Calculated properties

hydroxylated monoclinic HfO2(-111), with 2.3 terminal OH and 2.3 bridging OH per nm², C atom (bonded to 2 H, C and Ru; one of 2 alike) of intact adsorbed tricarbonyl(2,3-dimethylbutadiene)ruthenium, coverage 0.76 per nm² / r2SCAN on r2SCAN+rVV10 geometries / atoms-in-molecules (AIM) charge on C in the ground state: -0.20 e / Bader charge on core-ionised C, counting the hole's positive charge: -1.19 e / ΔN_Bader of the adsorbate (core-hole state minus ground state, overestimates charge transfer): 0.07